| formula | symmetry | case | theory | remark | surface energy σ [J m⁻²] |
|---|---|---|---|---|---|
| Cu1 Hg2 In1 Se4 | Cm | (0 1 0) surface, d_slab = 10.5 Å | MACE-MPA-0 (machine-learned potential) | - | 0.18 |
| C1 N1 Ta1 W1 | P6̄m2 | (112̄0) surface, d_slab = 5.8 Å | DFT (PBEsol) | - | 3.43 |
| Cs2 Se4 Tl1 V1 | I4̄2m | (1 0 0) surface, d_slab = 4.2 Å | r2SCAN meta-GGA | - | 0.21 |
| F1 La1 O4 Te1 | C2/m | (0 1 0) surface, d_slab = 7.6 Å | r2SCAN+D3(BJ)-ATM | - | 0.44 |
| C1 Ge2 Si2 | Cm | (0 1 0) surface, d_slab = 5.4 Å | r2SCAN+rVV10 | - | 1.60 |
| bismuth orthoborate | P2₁/c | (1 0 0) surface, d_slab = 12.4 Å | MACE-MPA-0+D3(BJ) (machine-learned potential) | - | 0.47 |
| Fe1 Mg1 Sc2 | P4/mmm | (1 1 0) surface, d_slab = 6.6 Å | r2SCAN meta-GGA | doubtful: the cells may be in different spin or electronic states, so their differences needn't come from the stated change | 1.60 |
| Ge1 Ir2 La1 P1 | P4/nmm | (1 0 0) surface, d_slab = 6.2 Å | DFT (PBEsol) | - | 1.38 |